DFT results

Within GFN1-xTB (tight binding), Pb5SSe3Te in Imm2 is found to have a highest zone-center phonon frequency of the computed cell of 260.8 1/cm.
Within PBEsol, Cs2IBr3F2 in I4mm is found to have a highest zone-center phonon frequency of the computed cell of 316.5 1/cm and a mixing energy relative to CsI2F and CsBr2F in the P4/mmm structure of -19.66 meV atom⁻¹.
Within PET-OMat-S (machine-learned potential), Cu8NiPd3Si4 in Immm is found to have a highest zone-center phonon frequency of the computed cell of 335.2 1/cm.
HgPb2Se3SnTe in Pm was studied in PET-MAD-S 1.6 (machine-learned potential), where its highest zone-center phonon frequency of the computed cell equals 139.0 1/cm.
GeN16Si6Sn5 in P1 was studied in r²SCAN, where its highest zone-center phonon frequency of the computed cell equals 997.7 1/cm and its mixing energy relative to Ge3Si3N8 and Sn3Si3N8 in the Cc structure equals -11.16 meV atom⁻¹.
Within r²SCAN, Ga2O5Si in Cmcm is found to have a highest zone-center phonon frequency of the computed cell of 932.1 1/cm.
Br2Cl4MnTl2 in I4/mmm was studied in PBEsol, where its highest zone-center phonon frequency of the computed cell equals 344.8 1/cm, its highest spin magnetic moment among all atomic sites equals 2.817 Bohr magnetons, its E_MCA (positive: easy axis, negative: easy plane) equals -0.059 meV atom⁻¹, its MAE density (easy axis if positive) equals -0.370 MJ/m³, its orbital magnetic moment of the most magnetic element equals -0.005 Bohr magnetons and its mixing energy relative to Tl2MnBr6 and Tl2MnCl6 in the Fm-3m structure equals 0.329 meV atom⁻¹.
Within EAM (force field), ZrPtNiPd3 in R3m is found to have a highest zone-center phonon frequency of the computed cell of 335.0 1/cm.
C2CrV2 in Cmc21 was studied in PET-OMat-S (machine-learned potential), where its highest zone-center phonon frequency of the computed cell equals 743.6 1/cm and its mixing energy relative to Cr3C2 and V3C2 in the Cmcm structure equals 18.91 meV atom⁻¹.
ClI7Rb4 in Amm2 was studied in MACE-MPA-0 (machine-learned potential), where its highest zone-center phonon frequency of the computed cell equals 281.3 1/cm.
CaGePt in P213 was studied in PBEsol, where its highest zone-center phonon frequency of the computed cell equals 269.4 1/cm and its ν (Hill average) equals 0.447.
Within MACE-MPA-0 (machine-learned potential), Al4La3O12Sc in Im-3m is found to have a highest zone-center phonon frequency of the computed cell of 729.6 1/cm.
Within PBEsol, AsGaIn3Sb3 in Pm is found to have a highest zone-center phonon frequency of the computed cell of 218.8 1/cm and a mixing energy relative to In3GaAs4 and In3GaSb4 in the Amm2 structure of 10.34 meV atom⁻¹.
BrF2GeNa in P21/m was studied in PET-MAD-S 1.6 (machine-learned potential), where its highest zone-center phonon frequency of the computed cell equals 485.1 1/cm.
Within MACE-MPA-0 (machine-learned potential), Br3ClLi8O2 in Amm2 is found to have a highest zone-center phonon frequency of the computed cell of 561.5 1/cm and a mixing energy relative to Li4OBr2 and Li4OCl2 in the I4/mmm structure of 1.490 meV atom⁻¹.
CaCo4N4Sr in I422 was studied in PET-OMat-S (machine-learned potential), where its highest zone-center phonon frequency of the computed cell equals 937.9 1/cm.
Bi2GaIn2SbSe9 in Cm was studied in PET-OMat-S+D3(BJ) (machine-learned potential), where its highest zone-center phonon frequency of the computed cell equals 207.7 1/cm.
Within PET-MAD-S 1.6 (machine-learned potential), AsBa10P5 in Amm2 is found to have a highest zone-center phonon frequency of the computed cell of 212.8 1/cm.
Sn4Cd4S4Te3Se in Fmm2 was studied in MACE-MPA-0 (machine-learned potential), where its highest zone-center phonon frequency of the computed cell equals 205.7 1/cm.
AsBi3Nb4Sc4 in Amm2 was studied in SevenNet-l3i5 (machine-learned potential), where its highest zone-center phonon frequency of the computed cell equals 217.3 1/cm and its mixing energy relative to ScNbBi and ScNbAs in the I4/mmm structure equals 19.80 meV atom⁻¹.
F7Ga2Rb in Cmmm was studied in SevenNet-l3i5 (machine-learned potential), where its highest zone-center phonon frequency of the computed cell equals 517.1 1/cm.
Within rVV10, InSSbTe2 in Cm is found to have a highest zone-center phonon frequency of the computed cell of 235.7 1/cm.
Within GAM, CaMg2AsP in Cmmm is found to have a highest zone-center phonon frequency of the computed cell of 346.3 1/cm.
Within PET-OMat-S (machine-learned potential), BaCaSn2Zn2 in Imm2 is found to have a highest zone-center phonon frequency of the computed cell of 193.1 1/cm.
Within MACE-MPA-0 (machine-learned potential), Cu3O3S2Sr2 in Imm2 is found to have a highest zone-center phonon frequency of the computed cell of 458.8 1/cm.
S3Se2Sn6 in C2 was studied in PET-OMAD-S (machine-learned potential), where its highest zone-center phonon frequency of the computed cell equals 209.4 1/cm.
Within PET-MAD-S 1.6 (machine-learned potential), Cd2HgSe4Sn in I-4 is found to have a highest zone-center phonon frequency of the computed cell of 172.4 1/cm and a mixing energy relative to SnHg3Se4 and SnCd3Se4 in the I-42m structure of 1.183 meV atom⁻¹.
AlGaIrZr in Cmc21 was studied in SevenNet-l3i5 (machine-learned potential), where its highest zone-center phonon frequency of the computed cell equals 306.3 1/cm and its mixing energy relative to ZrIrGa2 and ZrIrAl2 in the Cmcm structure equals -7.110 meV atom⁻¹.
Within SevenNet-0 (machine-learned potential), Pb4Ti2ZrSnO12 in Fmm2 is found to have a highest zone-center phonon frequency of the computed cell of 789.4 1/cm.
Co8Fe5RuNi2 in Fmm2 was studied in SevenNet-l3i5 (machine-learned potential), where its highest zone-center phonon frequency of the computed cell equals 311.0 1/cm and its mixing energy relative to Co4Fe3Ni and Co4Ru3Ni in the P-4m2 structure equals 11.75 meV atom⁻¹.
BaCaGe4Rh6 in P6/mmm was studied in PBEsol, where its highest zone-center phonon frequency of the computed cell equals 311.4 1/cm.
CMo3P in Cmcm was studied in PET-OMat-S (machine-learned potential), where its highest zone-center phonon frequency of the computed cell equals 658.4 1/cm.